Calculated properties

vdW-DF2 gives SiH3(NMe2) adsorbed on bare Ni(100) (coverage 1.04 per nm², reacted: split into SiC2H6N (on Ni) and 3 × H (on Ni), 3 Si-H bonds opened) a shortest bond from adsorbate Si to surface Ni of 2.28 Å.